Simulation summary

DD-PBE0 gives amorphous indium zinc oxide (1:1 In:Zn) with one O replaced by F (remark: a learned potential made the glass; not checked against measurements) a width (standard deviation) of the distribution over sites of V_O filling energies (from half a molecule of F<sub>2</sub>, charge going from +2 to +1, E<sub>F</sub> = E<sub>CBM</sub>) of 0.38 eV.